Calculated properties

Ga3AsSb2 in P3m1, neutral Sb interstitial, 24-atom cell by PW91 -> density of states within about 0.4 eV of the Fermi energy 0.143 states/eV per atom
AuSn₄ in C2/c, neutral O interstitial defect, 30-atom cell by optB88-vdW -> density of states within about 0.4 eV of the Fermi energy 0.405 states/eV per atom
TaNbC₂ in P3̄m1 by WC -> density of states within about 0.4 eV of the Fermi energy 0.338 states/eV per atom
WAsI in Pm by LDA -> density of states within about 0.4 eV of the Fermi energy 0.509 states/eV per atom
WMoN₂ in P3m1, C-for-N substitution (site 4 of 4), 1 in 16 by LDA -> density of states within about 0.4 eV of the Fermi energy 0.348 states/eV per atom
MgCuAl₂ in Cmcm by r2SCAN -> density of states within about 0.4 eV of the Fermi energy 0.247 states/eV per atom
BaCuP in P63/mmc by RPBE -> density of states within about 0.4 eV of the Fermi energy 0.222 states/eV per atom
Sr₃CuFe₂O₆ in P4/mmm, neutral interstitial O, 48-atom cell by r2SCAN -> density of states within about 0.4 eV of the Fermi energy 0.234 states/eV per atom, spin polarization near EF -45.86 %, largest atomic spin magnetic moment 3.259 Bohr magnetons
CuPt-type PtAg, Li-for-Ag substitution, 25% Li by PBEsol -> density of states within about 0.4 eV of the Fermi energy 0.417 states/eV per atom
MnCoSb₆ in C2/m, neutral Co antisite on the Mn site, 32-atom cell by r2SCAN -> density of states within about 0.4 eV of the Fermi energy 0.271 states/eV per atom, spin polarization near EF -71.71 %, net spin magnetic moment per cell 6.003 Bohr magnetons, largest atomic spin magnetic moment 2.724 Bohr magnetons
GeSi₄C in P3m1, As-for-Ge substitution, 1 in 4 by r2SCAN -> density of states within about 0.4 eV of the Fermi energy 0.143 states/eV per atom
WNbS₄, nanosheet by SCAN -> density of states within about 0.4 eV of the Fermi energy 0.395 states/eV per atom
Pb₂BiSbS₆ in C2/m by PBE -> density of states within about 0.4 eV of the Fermi energy 0.302 states/eV per atom
alpha-moly disilicide in I4/mmm, Sb-for-Si substitution, 1 in 18 by LDA -> density of states within about 0.4 eV of the Fermi energy 0.169 states/eV per atom
hafnium indium carbide MAX phase in P6₃/mmc by WC -> density of states within about 0.4 eV of the Fermi energy 0.268 states/eV per atom
La₃In₄Cl in I4/mcm by PBE -> density of states within about 0.4 eV of the Fermi energy 0.457 states/eV per atom